{"compound": "cubic silver", "space_group": "#225", "system": "Si impurity", "method": "r²SCAN", "remark": "this method missed its lab check on differences between solutes", "activation energy for vacancy-mediated diffusion at equilibrium, referenced to the most stable site [eV]": 1.16}
{"compound": "non-crystalline Ga2O3", "system": "O atom (neighbours Ga at 1.81 Å (which has 4 O), Ga at 1.84 Å (4 O), Ga at 2.03 Å (5 O)), undefected host, quenched structure no. 7, broadening width 1 eV, energies corrected to reproduce the experimental peak in ZnO", "method": "LAK with a full core hole on r2SCAN geometries", "remark": "such values missed their lab check; a learned potential made the glass", "rising-edge energy at 0.25 Mb in the O K-edge absorption spectrum [eV]": 532.01, "normalized first moment of the O K-edge XAS spectrum over 528–548 eV [eV]": 539.10, "location of the 1st of 3 maxima in the O K-edge absorption cross-section [eV]": 534.5, "energy position of oxygen K-edge XANES peak 2 of 3 [eV]": 539.0, "O K-edge absorption peak energy (3rd of 3 peaks) [eV]": 542.1}
{"compound": "amorphous phase of In-Ga-Zn-O with 1:3:6 cation stoichiometry", "system": "Ga atom (bonded to 5 O; 2.46 Å from the defect) at interstitial H (charge +1; as a hydroxyl; nearest metals Zn at 2.3 Å, Zn at 2.4 Å, Ga at 2.5 Å, Zn at 2.6 Å and Ga at 2.7 Å)", "method": "LAK on r2SCAN geometries", "remark": "such values missed their lab check; a learned potential made the glass", "⁷¹Ga quadrupolar coupling constant C_Q [MHz]": 13.0}
{"compound": "monoclinic zirconia", "system": "Os_Zr, charge +1, spin 3/2, about C1 symmetry, nucleus: O with 1 Os at 2.03 Å and 3 Zr at 2.19 to 2.35 Å, 2.03 Å from the atom with the most spin", "method": "DD-PBE0 on HSE06 geometries", "¹⁷O A_iso [MHz]": -3.57, "anisotropic part b of the ¹⁷O hyperfine interaction (A∥ = a_iso + 2b) [MHz]": 2.99, "¹⁷O quadrupole coupling constant [MHz]": -3.33, "local spin population from Voronoi analysis [electrons]": 0.098}
{"compound": "gaseous NHCl", "system": "name: chlorohydridonitrogen", "method": "binary-encounter-Bethe (BEB) theory on G0W0 levels//ωB97X-D3(BJ)", "remark": "not checked against measurements", "electron energy at the ionization cross section maximum [eV]": 76}
{"compound": "amorphous phase of In-Ga-Zn-O with 2:1:3 cation stoichiometry", "system": "Zn atom (bonded to 4 O; 3.84 Å from the defect) at an O vacancy holding one H (charge +1; as H on metal; the missing O was bonded to 3 In and 1 Zn; nearest metals In at 2.0 Å, Zn at 2.3 Å, In at 2.4 Å, In at 2.5 Å and Zn at 2.8 Å)", "method": "r²SCAN", "remark": "not checked against measurements; a learned potential made the glass; without the cell's charged background, about 0.2 eV higher per unit of positive charge; with the core hole its sign may differ", "ΔEB(Zn 1s, initial state) with respect to the pristine-film Zn average [eV]": 0.45, "initial-state Zn 1s core-level binding energy shift relative to the same atom in the defect-free structure [eV]": -0.14}
{"compound": "Ir(C2H4)2Cp adsorbed on Ir(111) precovered with 5.6 CO per nm²", "system": "surface cell area 1.61 nm²", "method": "RPBE//rev-vdW-DF2", "remark": "the same calculation in rev-vdW-DF2 missed its lab check on clean surfaces", "formation energy (against Ir(C2H4)2Cp(g)) [eV]": 0.78, "ΔE_ads relative to the clean surface (positive = weaker adsorption) [eV]": 0.45}
{"compound": "amorphous phase of In-Ga-Zn-O with 2:1:2 cation stoichiometry", "system": "In atom (neighbours O at 2.03, 2.06, 2.18, 2.19 and 2.58 Å; nearest metal In at 3.18 Å; 2.13 Å from the defect) at an O vacancy with one H 3.6 Å away (charge 0; as H on metal; the missing O was bonded to 1 In, 1 Ga and 1 Zn; the metals nearest to the vacant site are In at 1.9 Å, In at 2.0 Å, In at 2.1 Å, In at 3.3 Å and In at 3.8 Å)", "method": "HSE06 on r2SCAN geometries", "remark": "not checked against measurements; a learned potential made the glass; this method's Ga and In couplings were 30 to 70% too small in two measured radicals; the isotropic part lacks core polarization; this form is never the stable one in HSE06", "¹¹⁵In isotropic hyperfine coupling constant [MHz]": 187, "¹¹⁵In hyperfine coupling tensor principal component (smallest in magnitude) [MHz]": 175, "middle eigenvalue of the In-115 hyperfine matrix (ordered by magnitude) [MHz]": 178, "¹¹⁵In hyperfine coupling tensor principal component (largest in magnitude) [MHz]": 208}
{"compound": "clean GaN(10-10) surface under −1.5% in-plane strain", "system": "reaction NH3(g) → NH2* + H* (dissociative adsorption; NH2 goes to the Ga atom and H to the N atom) at two bonded surface atoms (bare Ga and bare N), 1.28 nm² surface cell", "method": "RPBE//r2SCAN+rVV10", "remark": "not checked against measurements", "pre-reaction adsorption energy, negative when bound [eV]": -1.08, "reaction energy at the most stable site found, from separated reactants to product [eV]": -1.54}
{"compound": "O-vacancy defect in an a-In-W-O film composition of In:W = 5:1 (atomic)", "system": "mean over 3 O sites surrounded by 2 In, EF at the conduction-band minimum, referenced to ½O2", "method": "HSE", "remark": "a learned potential made the glass; not checked against measurements; single trapped electrons weren't searched, and may be lower in hybrids; at some sites another trap is over 1 eV lower", "charged-state formation energy (q = 0) [eV]": 3.40}
{"compound": "Ti substituting for Ru at the coincidence interface of RuAl(110) with N-terminated TiN(111)", "system": "one solute atom per 1.64 nm², matched at 13:21 surface cells, rotated by 11.3°, TiN strained by 1.7% and -1.2%", "method": "RPBE", "remark": "the same calculation in r2SCAN missed its lab check; an idealized interface, with no sites tried inside the TiN", "effect of solute on work of separation, per solute atom, Rice-Wang (positive = cohesion-enhancing, negative = embrittling), TiN-side fracture surface carrying the solute [eV]": -0.70}
{"compound": "indium zinc oxide (amorphous, 1 In per 1 Zn)", "system": "O atom (bonded to 2 In and 2 Zn; 3.95 Å from the defect) at interstitial H (charge -1; as H on metal; nearest metals Zn at 1.6 Å, In at 2.0 Å, In at 2.7 Å, Zn at 2.7 Å and Zn at 2.8 Å)", "method": "r²SCAN", "remark": "not checked against measurements; a learned potential made the glass; usually not the lowest form at this charge; includes a lasting rearrangement of the glass; without the cell's charged background, about 0.2 eV higher per unit of positive charge; with the core hole its sign may differ", "ΔEB(O 1s, initial state) with respect to the pristine-film O average [eV]": 0.05, "initial-state O 1s core-level binding energy shift relative to the same atom in the defect-free structure [eV]": 0.00}
{"compound": "gas-phase dissociative electron attachment e⁻ + CoCp(C4H6) → Co(C4H6)⁻ + Cp", "system": "ligand: butadiene", "method": "ωB97M-V//ωB97X-D3(BJ)", "remark": "not checked against measurements; the double hybrid and the other functionals disagree; a ground state's spin is unsure; spin-contaminated", "thermodynamic threshold energy at 0 K [eV]": 3.28}
{"compound": "monoclinic hafnium oxide", "space_group": "#14", "system": "Y_Hf–N_O center, charge -1, spin 1/2, on the O site with 4 Hf at a mean 2.20 Å, about C1 symmetry, nucleus: Y with 6 O at 2.14 to 2.32 Å and 1 N at 2.45 Å, part of the defect, 2.45 Å from the atom with the most spin", "method": "HSE", "remark": "this charge is never the stable one; the isotropic part lacks core polarization", "⁸⁹Y isotropic hyperfine coupling constant [MHz]": -17.0, "axial component b of the ⁸⁹Y hyperfine tensor (where A∥ = a + 2b) [MHz]": -6.01}
{"compound": "first transition state in the aqueous oxidation of the Si-H bond of Si(SiH3)2(OH)-H (a cluster model of silicon) by ClO⁻", "system": "3 further explicit waters, etchant at 1 mol/L, multistep oxidation; at this point: Si-O forms", "method": "B3LYP-D4/C-PCM", "length of the Si–H bond to the leaving group [Å]": 1.488, "abs(ν_imag) [1/cm]": 39, "bond-forming Si–O distance [Å]": 2.239, "angle between the forming bond and the leaving-group bond [degrees]": 74}
{"compound": "zircon-type hafnium silicate", "system": "Y_Hf–N_O center, charge 0, spin 1, about Cs symmetry, nucleus: O with 1 Si at 1.60 Å and 2 Hf at 2.12 to 2.27 Å, 2.7 Å from the atom with the most spin, mean of 2 alike", "method": "r2SCAN on HSE06 geometries", "local spin population from Voronoi analysis [electrons]": 0.038}